Calculated properties

Pt2Cu3Zn6 in P1, triclinic
functional: DFT (r2SCAN)
volume per atom: 13 Å^3/atom